First-principles data

compound	symmetry	system	method	remark	result
Ba2CN2BrI	Cm	-	sX-LDA	-	theoretical largest spacing between adjacent energy levels near the Fermi level 4.467 eV; theoretical HOMO-LUMO gap 4.467 eV
B4Fe7Ni	Amm2, #38	-	r²SCAN+rVV10	-	density of states within about 0.4 eV of the Fermi energy 0.468 states/eV per atom; spin polarisation near the Fermi level -46.36 %; highest spin moment of any atom 2.655 μB
BaIrP	P213, #198	sulfur dopant on a phosphorus site, 1-in-8 replacement	r²SCAN+SOC	doubtful: it includes the strain energy of another functional's geometry	energy of substitution 0.04 eV
Cd4HgSeTe4(100) slab	Imm2, #44	9.1 Å thick film	HSE06	-	E_surf 0.20 J/m2
MoNiPdPt	P4mm, #99	neutral molybdenum-site vacancy, pure-element reservoirs, 32-atom supercell	PET-OMat-S (machine-learned potential)	-	E_form 2.17 eV
GeSr4Zn3	Pmm2, #25	neutral germanium-site vacancy, 32 atoms per supercell	SOGGA11	-	density of states within about 0.4 eV of the Fermi energy 0.756 states/eV per atom
Ir3Pt	P4/mmm, #123	iron dopant on a platinum site, 1-in-8 replacement	r²SCAN+rVV10	-	energy of substitution -0.65 eV
Ge7MnTi9	P3, #143	dopants close together	r2SCAN	-	closest separation of the Mn atom pair 2.659 Å